| Crystal | Symmetry | System | Method | Result |
|---|---|---|---|---|
| epsilon-molybdenum trioxide | - | uniaxially strained by +0.5% along [010] | DFT (LDA) | energy difference ΔE with respect to the unstrained lattice 0.252 meV/atom; uniaxial tensile stress (negative in compression) 1.371 GPa |
| RbBiTe2 | P63/mmc | - | DFT-PBEsol | elastic constant C13 18.47 GPa; elastic constant C33 45.20 GPa; elastic constant C44 17.22 GPa; Poisson's ratio (Voigt–Reuss–Hill average) 0.273; longitudinal wave velocity of the polycrystalline aggregate 2.779 km/s; isotropic aggregate V_S 1.554 km/s |
| trigonal In₃PAs₂ | P3m1 | - | DFT-PBEsol | volume per atom 27.2 Å³/atom |
| InScN2 | R3m | - | PET-OMat-S (machine-learned potential) | bulk modulus K 127 GPa |